Computed values

[HSEsol] In5NiRh4(110) surface (P4/mmm), film thickness 4.4 Å: calculated band gap = 0.00 eV
[HISS] RuMnCaSi2(100) surface (I-4m2), film thickness 6.0 Å: calculated band gap = 0.00 eV
[HSE03] AgRbF2 (R-3m): calculated band gap = 4.01 eV
[HISS] KRb4F5(001) surface (I4/m), film thickness 11.1 Å: calculated band gap = 7.56 eV
[HISS] Hf2Zr2SnS10 (C2/m), sheet, 1 layer: calculated band gap = 2.25 eV
[hybrid DFT (HSE06)] RhRuZrHf (F-43m): calculated band gap = 0.00 eV
[DFT (LDA)] Mo3TaSe8 (Pmm2): calculated band gap = 0.00 eV
[r2SCAN+SOC] AgRh2Sr6 (P-31m): calculated band gap = 0.00 eV
[HSE12] PdRhLaSbAs (P4/nmm): calculated band gap = 0.00 eV
[DFT (r2SCAN)] Sr3Bi2 (P-3m1): calculated band gap = 0.70 eV
[AM05] Pd2NiTe6 (P-31m): calculated band gap = 0.00 eV
[DFT (r2SCAN)] HfLa2MgO6 (R-3): calculated band gap = 4.85 eV